First-principles data

Compound & Symmetry & Method & Result \\
\hline
Ca2BeN2 & I4/mmm & DFT (r2SCAN) & formation energy per atom -1.15 eV/atom \\
CaLuNi2P2 & P63/mmc & DFT (r2SCAN) & mean atomic volume 16.8 A^3/atom \\